Simulation summary

| compound | symmetry | system | theory | remark | result |
|---|---|---|---|---|---|
| solid Ta(dmamp)2(NtBu)Cl | - | molecular crystal, space group P21/c, 4 formula units per primitive cell | rev-vdW-DF2 | - | ρ_calc 1.619 g/cm³; unique-axis lattice constant 13.099 angstrom |
| O_i defect in amorphous In-Ga-Zn oxide, cation ratio In:Ga:Zn = 1:1:4 | - | at a site where it rests at charge 0 as a peroxide ion, with O bonded to Zn at 2.09 Å, Zn at 2.48 Å, In at 2.58 Å, and O bonded to Zn at 2.07 Å, In at 2.20 Å, In at 2.23 Å | DFT (r2SCAN) | a learned potential made the glass; not checked against measurements, and a related check on crystals missed; the RPA puts such levels lower in energy; one site in one model | E_CBM - E(0/2−) 0.74 eV |
| gaseous SiMe3(NEtMe) | - | name: (ethylmethylamino)trimethylsilane | ωB97X-D3(BJ) | - | zero-point energy 6.077 eV |
| gaseous SiClBr3 | - | name: tribromochlorosilane | PBE0-D3(BJ)//ωB97X-D3(BJ) | - | IP_vert 10.40 eV; adiabatic ionization energy 10.21 eV |
| zb-Al₀.₆₇Sc₀.₃₃N:Ga with Ga on 33.3% of cation sites | - | fully relaxed, single Sc₁₆Al₁₆Ga₁₆N₄₈ SQS | HSE06 on r2SCAN+rVV10 geometries | not checked against measurements | valence band edge relative to the wurtzite VBM, with levels aligned at the anions -0.20 eV; E_CBM − E_CBM(wurtzite), aligned at the anions -0.43 eV |
| amorphous In2O3 | - | mean spectrum of 8 random O atoms, defect-free, quenched sample 3, 1 eV broadening, energy scale calibrated to ZnO's measured peak | LAK with a full core hole on r2SCAN geometries | such values missed their lab check; a learned potential made the glass | O K-edge absorption threshold (taken at a cross-section of 0.25 Mb) 531.37 eV; center of mass of the O K-edge XAS spectrum between 528 and 548 eV 538.29 eV; energy position of peak 1 of 2 in the O K-edge X-ray absorption near-edge structure 533.3 eV; O K-edge absorption peak energy (2nd of 2 peaks) 537.9 eV |
| 4H-silicon carbide | - | complex formed by nitrogen on the carbon site and a silicon vacancy (N_C–V_Si), 4H structure, charge state -3, at the silicon site coordinated by 4 C at 1.88 to 1.89 Å and the carbon site coordinated by 4 Si at 1.88 to 1.90 Å | DFT (r2SCAN) | - | mean Bader charge on 3 Si atoms at 2.2 Å from the defect centre 2.81 e; mean Bader charge on 2 C atoms at 2.6 Å from the defect centre -2.64 e; Q_C (Bader, single atom at r = 2.7 Å from the defect centre) -2.64 e; mean Bader charge on 6 Si atoms at 3.2 Å from the defect centre 2.74 e; mean Bader charge on 2 C atoms at 3.6 Å from the defect centre -2.75 e; mean Bader charge on 2 C atoms at 3.8 Å from the defect centre -2.75 e |
| unsupported (111) nanosheet comprising 5 cationic layers of orthorhombic Pca21-HfO₂ | - | ε_biaxial = -1.5%, bare slab, polar axis ∥ [001] | r2SCAN+rVV10 | not checked against measurements | effective coordination number CN_eff for cation plane 1, starting from the surface with positive polarization charge 5.8; effective coordination number CN_eff for cation plane 2, starting from the surface with positive polarization charge 6.7; effective coordination number CN_eff for cation plane 3, starting from the surface with positive polarization charge 6.6; effective coordination number CN_eff for cation plane 4, starting from the surface with positive polarization charge 6.7; effective coordination number CN_eff for cation plane 5, starting from the surface with positive polarization charge 5.7 |
| reaction SiF3CH3* → SiF2CH3* + F* on CsCl-type RuSi(110) | - | - | non-spin-polarized r2SCAN+rVV10//rev-vdW-DF2 | the same calculation in rev-vdW-DF2 missed its lab check; these minima needn't be the lowest | forward activation energy from the local minimum immediately preceding the transition state 1.178 eV; reverse barrier from the local minimum just after the transition state 0.236 eV |
| bare (100) face of TiN | - | C atom (bonded to 2 H and 2 C; one of 2 alike) of intact adsorbed trimethyl(pyrrolidino)silane, coverage 0.86 × 10¹⁴ cm⁻² | r2SCAN ΔSCF on r2SCAN+rVV10 geometries | not checked against measurements | initial-state part of the C 1s shift (relative to C bonded to 2 H and 2 C in gaseous SiMe3(NC4H8), after adding the adsorbate-free surface's work function) 0.74 eV |
| La5RuPb3 | P63/mcm | r2SCAN structure | HSE06 + Boltzmann transport with a constant mean free path | the same calculation in r2SCAN missed its lab check; the mean Hall coefficient's sign depends on the scattering that is assumed; so anisotropic that a polycrystal's value can lie far from the mean | initial slope dρ_H/dB of the ordinary Hall resistivity for B ∥ a at 295 K (negative if electron-like) -4.38 ×10⁻¹⁰ m³/C; RH (ordinary, B → 0, B ∥ c, T = 295 K, negative if electron-like) 1.87 ×10⁻¹⁰ m³/C; ordinary ⟨RH⟩ (295 K, B → 0, orientation average) -2.29 ×10⁻¹⁰ m³/C |
| Ta(HBr)NBr₄ adsorbed on the N-terminated (101̄1) surface of ε-TaN | - | - | rev-vdW-DF2 | - | net adsorbate charge (Bader partitioning of the electron density) -1.33 e; adsorption-induced work function change at a coverage of one adsorbate per 1.12 nm² -0.01 eV; harmonic ν_max of the adsorbate 2338 1/cm |
| gas-phase dissociative ionization e⁻ + RuCpCl(CO) → RuCp(CO)⁺ + Cl + 2 e⁻ | - | - | r2SCAN-D4//ωB97X-D3(BJ) | not checked against measurements | thermochemical threshold Eth(0 K) 10.73 eV |
| the gas-phase dissociative electron attachment e⁻ + SiOF(OH) → SiO(OH) + F⁻ | - | - | CCSD(T)//ωB97X-D3(BJ) | not checked against measurements | thermochemical threshold Eth(0 K) 3.01 eV |
| a-Ga₂O₃ | - | one H2O molecule, most favorable site in one cell, center to nearest glass atom 2.24 Å before insertion, shortest contact after insertion 1.68 Å for H–O, no thermal motion | r2SCAN+rVV10 | a learned potential made the glass; for the intact gas, which may also react with the glass | ω_harm of the guest (7th highest mode, fixed host) 290 1/cm; ω_harm of the guest (8th highest mode, fixed host) 280 1/cm; ω_harm of the guest (9th highest mode, fixed host) 220 1/cm |
| bimolecular gas-phase exchange MoO₂I₂ + Si₂H₆ → MoH(O)₂I + SiH₃SiH₂I | - | - | transition-state theory with Eckart tunneling on CCSD(T)//ωB97X-D3(BJ) | not checked against measurements; its basis overbinds saddles with such heavy atoms, so the barrier is probably too low | log₁₀ of the rate coefficient in cm³ molecule⁻¹ s⁻¹ at 100 °C in the high-pressure limit -30.4; log₁₀ of the rate coefficient in cm³ molecule⁻¹ s⁻¹ at 200 °C in the high-pressure limit -27.0; log₁₀ of the rate coefficient in cm³ molecule⁻¹ s⁻¹ at 300 °C in the high-pressure limit -24.8; log₁₀ of the rate coefficient in cm³ molecule⁻¹ s⁻¹ at 400 °C in the high-pressure limit -23.3 |
| rutile germanium dioxide | - | yttrium on the germanium site (Y_Ge), defect charge of -1 | hybrid DFT (HSE06) | - | d_Y–O (2 nearest O) 2.10 angstrom; Y–O bond-stretching stiffness for each of the 2 O atoms closest to Y 10.7 eV/Å²; interatomic distance r(Y–O) to the 3rd through 6th closest O atoms 2.12 angstrom; k_stretch(Y–O) for the 3rd–6th nearest O 10.1 eV/Å² |
| gas-phase ion-pair dissociation e⁻ + HfO(OH) → Hf(OH)⁺ + O⁻ + e⁻ | - | - | CCSD(T)//ωB97X-D3(BJ) | not checked against measurements | thermochemical threshold Eth(0 K) 12.40 eV |
| beta-silicon nitride | - | yttrium on the silicon site (Y_Si), charge +1, spin 1, about Cs symmetry, nucleus: N with 3 Si at 1.73 to 1.75 Å, 2.59 Å from the atom with the most spin | r2SCAN on HSE06 geometries | in a test radical the isotropic part was over 25% off the all-electron value | a_iso(¹⁴N) 6.92 MHz; dipolar hyperfine coupling T of ¹⁴N (A∥ = A_iso + 2T) 3.28 MHz |
| Ruddlesden-Popper phase Sr₂TiO₄ | - | (001) film clamped to the lattice of SrVO3, space group I4/mmm, the ideal Ruddlesden-Popper cell's axes a ≤ b | PBEsol on r2SCAN+rVV10 geometries | not checked against measurements | average a-axis dynamical effective charge of oxygen -3.00 e; average Born effective charge of O along the b axis -3.00 e; mean oxygen Born dynamical charge along c -2.59 e |
| two-atom system of uncharged Kr and Tc in free space | - | for the lowest-energy unrestricted determinant found | scalar-relativistic r2SCAN | - | ⟨S**2⟩ at r = 0.7 Å 0.76; ⟨S**2⟩ at r = 0.8 Å 0.75; ⟨S**2⟩ at r = 0.9 Å 0.75; ⟨S**2⟩ at r = 1 Å 3.76; ⟨S**2⟩ at r = 1.1 Å 3.76; ⟨S**2⟩ at r = 1.2 Å 0.76 |
| α-cristobalite SiO2(101) with 4.9 single silanols per nm² | - | band of the bend of OH bonded to Hf and Si (mixed with the Si-O stretch of OH bonded to Si; motion of the slab's own bonds; one mode per cell) at the reacting site after the step O-H* + Hf(OMe)4 → O-Hf(OMe)3* + MeOH, 1.6 nm² cell | r2SCAN+rVV10 | the product may have lower forms | relative contribution of the named vibration to the band 52 % |
| the aqueous cleavage of the Si-Si bond of Si(SiH3)3-SiH3 (a cluster model of silicon) by OH⁻ | - | 3 further explicit waters, etchant at 1 mol/L, direct path with no adduct | ωB97M-V/SMD//B3LYP-D4 | this method missed its lab check | Δ‡G at 25 °C (greatest increase from the reactants or any preceding local minimum) 65.4 kJ/mol; log10 of the Eyring rate constant per bond (s⁻¹) at 25 °C and 1 M etchant 1.3; log_10 of the per-bond second-order Eyring rate constant (M⁻¹ s⁻¹) at 25 °C in the dilute limit 1.3 |
| atomic fluorine adsorbed on molybdenum (110) | - | - | RPBE//rev-vdW-DF2 | the same calculation in rev-vdW-DF2 missed its lab check | energy of adsorption (negative = exothermic) -4.61 eV; formation energy with HF(g) and H₂(g) as reference states -0.93 eV |
| Al(CH3)Cl2 adsorbed on Al/Co-terminated CoAl(110) | - | - | RPBE//rev-vdW-DF2 | the same calculation in rev-vdW-DF2 missed its lab check; some starts fell apart, so it may be short-lived | energy of adsorption (negative = exothermic) -0.77 eV; formation energy relative to Al(s), CH₄(g), HCl(g) and H₂(g) -2.20 eV |
| pseudomorphic niobium on the bare (0001) surface of θ-phase TaN terminated by tantalum | - | 3 ML thick | r2SCAN+rVV10 | the slab's magnetism may be an artefact | electronic work function (EWF) 4.74 eV; nearest-neighbor distance from the first layer to substrate Ta 2.85 angstrom; net Bader charge per atom of the first layer 0.08 e; unsigned Hirshfeld spin moment per atom in the outermost layer 0.00 μ_B; d-band center (εd) of the topmost layer relative to EF 0.92 eV |
| layered hexagonal (held flat) AlN with In on 16.7% of the cation sites | - | clamped to the wurtzite phase's (0001) plane at 0% biaxial strain, one quasi-random Al40In8N48 cell | DFT (LDA) | not checked against measurements | lattice parameter a 3.153 angstrom; unit-cell parameter c 4.605 angstrom |
| one boron atom incorporated substitutionally on the titanium sublattice 4.5 Å beneath the C49-TiSi₂(021) surface terminated by silicon | - | axes a < c < b, B relaxes off the site | BEEF-vdW on rescaled rev-vdW-DF2 geometries | the same calculation in rev-vdW-DF2 missed its lab check on pure metals; the real surface would probably be partly covered by its own adatoms; a host atom moved far off its site | substitutional impurity formation energy (μ_B set by gaseous BH₃ minus 3/2 H₂, μ_Ti by bulk solid Ti) 3.30 eV |
| Cu(111): cyclo[CH(O)CH₂CHCHCHCHCH₂CH]* → cyclo[C(O)CH₂CHCHCHCHCH₂CH]* + H* | - | - | RPBE//rev-vdW-DF2 | - | activation barrier relative to the adsorbed reactant 0.72 eV |
| N migration at Pt(111) (toward the bulk) | - | nitrogen coverage 2.1 nm⁻², from the most favorable site on the surface to the most favorable one at most 2.15 Å beneath it | RPBE + harmonic transition-state theory on rescaled rev-vdW-DF2 geometries and vibrations | - | lg(k/s⁻¹) at 200 °C 3.7; lg(k/s⁻¹) at 300 °C 5.3; lg(k/s⁻¹) at 400 °C 6.4 |
| single Ag atom on unsupported monolayer hexagonal BN with one B vacancy at 4% equibiaxial tensile strain | - | - | rev-vdW-DF2 on r2SCAN+rVV10 geometries | not checked against measurements; leaving the opening costs more | penetration barrier through the sheet from the landing site 1.25 eV |
| gas-phase ligand exchange Rh(Me-amd)(CO)2 + BH3 → RhH(CO)2 + BH2N(C(CH3)(NCH3))(CH3) | - | Me-amd: N,N'-dimethylacetamidinate | ωB97M-V//ωB97X-D3(BJ) | - | Eckart transmission coefficient for the highest-energy transition state at 100 °C 1; Eckart transmission coefficient for the highest-energy transition state at 200 °C 1; Eckart transmission coefficient for the highest-energy transition state at 300 °C 1; Eckart transmission coefficient for the highest-energy transition state at 400 °C 1 |